Calculated properties

| Compound | Space group | Functional | Result |
|---|---|---|---|
| Sr5Zn4Ga | P4/mmm | r2SCAN | unscreened plasma energy of free electrons 4.51 eV; least unscreened plasma energy over polarisations 4.02 eV; lowest plasmon 9.64 eV; plasmonic quality −ε1/ε2 at 633 nm 0.62; sunlight absorbed by an opaque piece 32 %; daylight through a 10 nm film 38 % |
| V₅Fe₄Ru | No. 123 | r2SCAN | unscreened plasma energy of free electrons 4.69 eV; least unscreened plasma energy over polarisations 3.87 eV; lowest plasmon 15.22 eV; sunlight absorbed by an opaque piece 41 %; daylight through a 10 nm film 21 %; width of hyperbolic range 0.00 eV |
| CaY2Al6 | P6/mmm | r2SCAN | unscreened plasma energy of free electrons 4.59 eV; least unscreened plasma energy over polarisations 4.05 eV; lowest plasmon 14.10 eV; sunlight absorbed by an opaque piece 43 %; daylight through a 10 nm film 20 %; width of hyperbolic range 0.00 eV |
| YCoIn₅ | No. 123 | r2SCAN | unscreened plasma energy of free electrons 4.36 eV; least unscreened plasma energy over polarisations 3.47 eV; lowest plasmon 12.54 eV; sunlight absorbed by an opaque piece 39 %; daylight through a 10 nm film 12 %; width of hyperbolic range 0.00 eV |
| Zr₄TiZn | No. 65 | r2SCAN | unscreened plasma energy of free electrons 3.24 eV; least unscreened plasma energy over polarisations 3.18 eV; lowest plasmon 15.81 eV; plasmonic quality −ε1/ε2 at 633 nm 0.10; sunlight absorbed by an opaque piece 39 %; daylight through a 10 nm film 18 % |
| CaIrZnAl | No. 36 | r2SCAN | unscreened plasma energy of free electrons 4.29 eV; least unscreened plasma energy over polarisations 1.93 eV; lowest plasmon 13.58 eV; plasmonic quality −ε1/ε2 at 633 nm 0.13; sunlight absorbed by an opaque piece 40 %; daylight through a 10 nm film 27 % |
| ScPt₂Zn₃ | No. 191 | r2SCAN | unscreened plasma energy of free electrons 6.23 eV; least unscreened plasma energy over polarisations 5.06 eV; lowest plasmon 12.38 eV; plasmonic quality −ε1/ε2 at 633 nm 0.75; sunlight absorbed by an opaque piece 37 %; daylight through a 10 nm film 45 % |
| Zn₇Ga | No. 225 | r2SCAN | unscreened plasma energy of free electrons 11.30 eV; lowest plasmon 12.54 eV; plasmonic quality −ε1/ε2 at 633 nm 6.5; sunlight absorbed by an opaque piece 8 %; daylight through a 10 nm film 22 %; mean interband ε2 from 800 to 2500 nm 30 |
| TiVMn₂ | No. 123 | r2SCAN | unscreened plasma energy of free electrons 4.75 eV; least unscreened plasma energy over polarisations 4.60 eV; lowest plasmon 9.86 eV; sunlight absorbed by an opaque piece 44 %; daylight through a 10 nm film 26 %; width of hyperbolic range 0.00 eV |
| Ce2Ir5B2 | R-3m | r2SCAN | unscreened plasma energy of free electrons 1.68 eV; least unscreened plasma energy over polarisations 1.60 eV; lowest plasmon 13.99 eV; sunlight absorbed by an opaque piece 40 %; daylight through a 10 nm film 15 %; width of hyperbolic range 0.00 eV |
| BaAuAl | No. 129 | r2SCAN | unscreened plasma energy of free electrons 4.29 eV; least unscreened plasma energy over polarisations 1.44 eV; lowest plasmon 8.07 eV; sunlight absorbed by an opaque piece 40 %; daylight through a 10 nm film 25 %; width of hyperbolic range 0.26 eV |
| PdPt₆Cu | No. 225 | r2SCAN | unscreened plasma energy of free electrons 6.96 eV; plasmonic quality −ε1/ε2 at 633 nm 1.0; sunlight absorbed by an opaque piece 21 %; daylight through a 10 nm film 19 %; mean interband ε2 from 800 to 2500 nm 54 |
| ScVMn₄ | No. 160 | r2SCAN | unscreened plasma energy of free electrons 3.04 eV; lowest plasmon 14.81 eV; sunlight absorbed by an opaque piece 44 %; daylight through a 10 nm film 20 %; width of hyperbolic range 0.00 eV; mean interband ε2 from 800 to 2500 nm 29 |
| Zn₂Ga₇Al₂ | No. 12 | r2SCAN | unscreened plasma energy of free electrons 7.44 eV; least unscreened plasma energy over polarisations 6.37 eV; lowest plasmon 13.68 eV; plasmonic quality −ε1/ε2 at 633 nm 1.5; sunlight absorbed by an opaque piece 14 %; daylight through a 10 nm film 9 % |
| ScMn₃Si₂ | No. 191 | r2SCAN | unscreened plasma energy of free electrons 2.63 eV; lowest plasmon 17.87 eV; sunlight absorbed by an opaque piece 47 %; daylight through a 10 nm film 21 %; mean interband ε2 from 800 to 2500 nm 28 |
| Ca₄RhAg₂ | No. 166 | r2SCAN | unscreened plasma energy of free electrons 3.28 eV; lowest plasmon 8.08 eV; plasmonic quality −ε1/ε2 at 633 nm 0.81; sunlight absorbed by an opaque piece 33 %; daylight through a 10 nm film 40 %; width of hyperbolic range 0.00 eV |
| Dy4RhCd | F-43m | r2SCAN | unscreened plasma energy of free electrons 1.61 eV; lowest plasmon 12.27 eV; sunlight absorbed by an opaque piece 42 %; daylight through a 10 nm film 21 %; mean interband ε2 from 800 to 2500 nm 40 |
| Nb₄Pt | No. 12 | r2SCAN | unscreened plasma energy of free electrons 4.92 eV; least unscreened plasma energy over polarisations 4.72 eV; lowest plasmon 12.29 eV; plasmonic quality −ε1/ε2 at 633 nm 0.29; sunlight absorbed by an opaque piece 31 %; daylight through a 10 nm film 14 % |
| Ca2InSbN | P4/mmm | r2SCAN | unscreened plasma energy of free electrons 3.57 eV; least unscreened plasma energy over polarisations 2.68 eV; lowest plasmon 1.32 eV; interband onset 1.27 eV; width of clear window above plasmon 0.00 eV; sunlight absorbed by an opaque piece 54 % |
| TaCuSn2 | P4/nmm | r2SCAN | unscreened plasma energy of free electrons 1.81 eV; least unscreened plasma energy over polarisations 1.35 eV; lowest plasmon 16.30 eV; sunlight absorbed by an opaque piece 45 %; daylight through a 10 nm film 15 %; width of hyperbolic range 0.00 eV |
| CaPtInGa | No. 12 | r2SCAN | unscreened plasma energy of free electrons 4.79 eV; least unscreened plasma energy over polarisations 3.92 eV; lowest plasmon 12.69 eV; plasmonic quality −ε1/ε2 at 633 nm 0.16; sunlight absorbed by an opaque piece 40 %; daylight through a 10 nm film 29 % |
| Ta₃SnB₂ | No. 194 | r2SCAN | unscreened plasma energy of free electrons 4.42 eV; least unscreened plasma energy over polarisations 3.64 eV; lowest plasmon 20.43 eV; sunlight absorbed by an opaque piece 46 %; daylight through a 10 nm film 23 %; width of hyperbolic range 0.00 eV |
| Y₆ZnSe₂S₃ | No. 12 | r2SCAN | unscreened plasma energy of free electrons 3.26 eV; least unscreened plasma energy over polarisations 3.18 eV; lowest plasmon 16.93 eV; plasmonic quality −ε1/ε2 at 633 nm 0.20; sunlight absorbed by an opaque piece 51 %; daylight through a 10 nm film 47 % |
| CaIn₄SnS₈ | No. 160 | r2SCAN+rVV10 | unscreened plasma energy of free electrons 1.65 eV; least unscreened plasma energy over polarisations 1.52 eV; lowest plasmon 0.64 eV; interband onset 0.69 eV; width of clear window above plasmon 0.05 eV; sunlight absorbed by an opaque piece 79 % |
| Sc2MgRh4Zn | R-3m | r2SCAN | unscreened plasma energy of free electrons 5.19 eV; lowest plasmon 12.21 eV; plasmonic quality −ε1/ε2 at 633 nm 0.36; sunlight absorbed by an opaque piece 41 %; daylight through a 10 nm film 31 %; width of hyperbolic range 0.00 eV |
| Pd₈Al | No. 139 | r2SCAN | unscreened plasma energy of free electrons 5.87 eV; least unscreened plasma energy over polarisations 5.68 eV; plasmonic quality −ε1/ε2 at 633 nm 0.79; sunlight absorbed by an opaque piece 28 %; daylight through a 10 nm film 25 %; width of hyperbolic range 0.00 eV |
| CuAu₇ | No. 225 | r2SCAN | unscreened plasma energy of free electrons 8.34 eV; lowest plasmon 23.05 eV; plasmonic quality −ε1/ε2 at 633 nm 2.8; sunlight absorbed by an opaque piece 21 %; daylight through a 10 nm film 52 %; mean interband ε2 from 800 to 2500 nm 3.3 |
| Nb₁₅Ru | No. 221 | r2SCAN | unscreened plasma energy of free electrons 7.04 eV; lowest plasmon 10.72 eV; plasmonic quality −ε1/ε2 at 633 nm 0.15; sunlight absorbed by an opaque piece 31 %; daylight through a 10 nm film 17 %; mean interband ε2 from 800 to 2500 nm 29 |
| CaRhIrGe2 | I-4m2 | r2SCAN | unscreened plasma energy of free electrons 4.34 eV; least unscreened plasma energy over polarisations 3.82 eV; lowest plasmon 14.94 eV; sunlight absorbed by an opaque piece 49 %; daylight through a 10 nm film 31 %; width of hyperbolic range 0.00 eV |
| Ti₃Mn₂Ru | No. 123 | r2SCAN | unscreened plasma energy of free electrons 4.43 eV; least unscreened plasma energy over polarisations 3.48 eV; lowest plasmon 10.59 eV; sunlight absorbed by an opaque piece 43 %; daylight through a 10 nm film 21 %; width of hyperbolic range 0.00 eV |
| DyCo₃B₂ | No. 191 | r2SCAN | unscreened plasma energy of free electrons 3.03 eV; lowest plasmon 13.83 eV; plasmonic quality −ε1/ε2 at 633 nm 0.03; sunlight absorbed by an opaque piece 44 %; daylight through a 10 nm film 24 %; mean interband ε2 from 800 to 2500 nm 34 |
| Ba₂Ru₄Ge₃As | No. 38 | r2SCAN | unscreened plasma energy of free electrons 2.87 eV; least unscreened plasma energy over polarisations 2.47 eV; lowest plasmon 12.28 eV; sunlight absorbed by an opaque piece 56 %; daylight through a 10 nm film 33 %; width of hyperbolic range 0.00 eV |